First-principles data

r2SCAN+U gives Co2MnO4 (Imma) a heat of formation of -1.6 eV atom⁻¹.
r2SCAN+rVV10 gives NaLiAg2S2 (P-4m2) a heat of formation of -0.7 eV atom⁻¹.
DFT (PBE) gives LiVFeSi (F-43m) a heat of formation of -0.4 eV atom⁻¹.
DFT (PBE) predicts that CdF3 (Im-3) has a heat of formation of -1.5 eV atom⁻¹.
DFT (PBE) gives Re3S4Cl (P-1) a heat of formation of -0.6 eV atom⁻¹.
r2SCAN+rVV10 gives TlTaN2 (I-42d) a heat of formation of -0.7 eV atom⁻¹.
DFT (PBE) predicts that Co2Pd2Au (C2/m) has a heat of formation of 0.1 eV atom⁻¹.
r2SCAN meta-GGA gives Li2CaTiO4 (Pmn21) a heat of formation of -2.9 eV atom⁻¹.
r2SCAN+rVV10 gives ZrTiN2Cl2 (P21/m) (no spin) a heat of formation of -2.0 eV atom⁻¹.
DFT (PBE) gives PrB3 (P2/m) (no spin) a heat of formation of -0.4 eV atom⁻¹.
r2SCAN+rVV10 predicts that chromous iodide (I41/amd) has a heat of formation of -0.6 eV atom⁻¹. As measured, CrI2 (phase not stated) has a formation enthalpy of -0.549 eV/atom (298 K).
r2SCAN meta-GGA gives Fe4Ni5Ge3 (P4/mmm) a heat of formation of -0.1 eV atom⁻¹.